Computed values

At the r²SCAN+U level, Li4CrO5 (F-43m) shows a density of 2.06 g/cm³ and an energy above the lowest-energy combination of other phases of 42 meV/atom.
According to PBE, Rh$_2$SrB$_2$ (Fddd) has a formation energy of -0.56 eV/atom.
At the PBE level, In$_2$Pd$_3$RhSm$_2$ (Pn$\bar{3}$m) shows a G of 18.7 GPa and a tensile modulus of 53 GPa.
At the HSE06 level, BiPbO$_2$I (Cmcm) shows a formation energy of -1.07 eV/atom.
According to r2SCAN, zircon ThGeO$_4$ has a computed E$_g$ of 4.63 eV.
According to HSE06, BiCd2I7 (C2) has a computed smallest direct band-gap energy E$_g$,dir of 3.63 eV.
At the r²SCAN+U level, ScCrF6 (P21/c) shows a largest local moment of 2.41 Bohr magnetons, a magnetization of 0.00 T and a ferromagnetic stabilization energy relative to the lowest competing magnetic order of -1 meV per magnetic atom.
According to r2SCAN, Mn$_2$BaSb$_2$ (I4/mmm) has a formation energy of -0.75 eV/atom.
According to r²SCAN+rVV10, Hg$_3$Cs$_2$Te$_4$ (Pbcn) has a G of 9 GPa and a tensile modulus of 24 GPa.
According to r²SCAN+rVV10, CrTl$_2$Cl$_4$ (Cmce) (remark: the magnetic order is undecided) has a net magnetic moment μ of 0.57 μB per atom.
At the HSE06 level, LaCdAlO4 (I4mm) shows a computed smallest direct band-gap energy E$_g$,dir of 3.98 eV.
According to r²SCAN+D4, tetradymite-type Bi$_2$TeSe$_2$ has a formation energy of -0.35 eV/atom. In the lab, Bi2TeSe2 (R-3m) shows a formation enthalpy of -128 kJ/mol.
According to r²SCAN+rVV10, Ge$_2$As$_2$Te (Cmc2$_1$) (remark: the crystal is unstable) has a negative of the reaction energy for O$_2$ uptake of 5.92 eV per molecule.
At the a learned potential, which relaxed it where DFT didn't level, Ru$_3$Mn$_2$TiAs$_3$ (Amm2) shows a volume from machine-learning force field relaxation without DFT refinement of 14.75 Å³ per atom, a formation energy (MLIP relaxation, no DFT) of -0.473 eV/atom and a ML-potential energy above competing phases at the potential's own optimised structure of 23 meV/atom.
At the HSE06 level, LuRb$_3$As$_2$O$_6$ (P$\bar{3}$m1) shows a formation energy of -2.03 eV/atom.
At the r2SCAN level, Ni$_4$MnLu (F$\bar{4}$3m) shows a density of 9.75 g/cm³, an energy above the lowest-energy combination of other phases of 5 meV/atom, a cohesive energy of 4.72 eV/atom and a density of states at the Fermi level of 0.82 per eV per atom.
At the r2SCAN level, OsBaKO$_4$ (I4mm) shows a largest local moment of 1.10 Bohr magnetons, a magnetization of 0.00 T and a ferromagnetic stabilization energy relative to the lowest competing magnetic order of -180.7 meV per magnetic atom.
According to r²SCAN+D4, GaGeI3Br2 (P-1) has a net magnetic moment μ of 0.00 μB per atom.
At the r²SCAN with spin-orbit coupling level, Pb2AlBr7 (P1) shows a Rashba parameter at the conduction band minimum (r2SCAN) of 1.68 eV Å, a fraction of the CBM spin texture along a single axis (r2SCAN) of 99 %, an overall single-axis fraction of the CBM spin texture (r2SCAN) of 95 % and a valley splitting at the valence band maximum (r2SCAN) of 0.000 meV.
At the PBEsol level, Dy2Ga5Al2Ge5 (P1) shows a density of 5.81 g/cm³ and a density of states at the Fermi level of 0.30 per eV per atom.
According to r²SCAN+U, Co$_2$Ag$_3$Cl$_{10}$ (R$\bar{3}$) (remark: the magnetic order is undecided) has a net magnetic moment μ of 0.20 μB per atom.
At the DD-r²SCANH with spin-orbit coupling level, SnHf$_2$SrBa$_2$O$_9$ (P$\bar{3}$m1) shows a computed E$_g$ of 7.00 eV.
At the HSE06+D3 level, ZnAsO$_2$Br (P1) shows a computed E$_g$ of 4.19 eV.
According to r2SCAN, CoLi$_3$O$_3$ (P1) has a formation energy of -1.76 eV/atom.
At the r2SCAN level, PtSrBaH$_6$ (Pbam) shows a net magnetic moment μ of 0.00 μB per atom.
According to r2SCAN, SnW$_4$Ta$_5$ (R$\bar{3}$m) has a formation energy of -0.05 eV/atom.
At the r²SCAN+rVV10 level, SbI$_3$ (Pnma) shows a formation energy of -0.33 eV/atom. As measured, SbI3 (R-3) has a formation enthalpy of -24 kcal/mol (298 K).
According to r²SCAN+U+rVV10, Ti$_2$MnCl$_6$ (C2/m) has a largest local moment of 4.48 Bohr magnetons, a magnetization of 0.00 T and a ferromagnetic stabilization energy relative to the lowest competing magnetic order of -23 meV per magnetic atom.
At the r²SCAN+D4 level, Li3MoBr6 (R3m) shows a net magnetic moment μ of 0.00 μB per atom.
At the r²SCAN+rVV10 level, La2Ru2I (P-6m2) shows a density of 7.02 g/cm³, an energy above the lowest-energy combination of other phases of 8 meV/atom, a cohesive energy of 5.34 eV/atom and a density of states at the Fermi level of 0.45 per eV per atom.
According to r²SCAN+U, Mn$_2$SiO$_4$ (I$\bar{4}$2d) has a density of 3.88 g/cm³. In the lab, Mn2SiO4 (Pnma) shows a density of 4.05 g/cm³.
At the r2SCAN level, Be$_3$Mn$_2$Ge$_3$ (P6$_3$/mcm) shows a net magnetic moment μ of 0.00 μB per atom.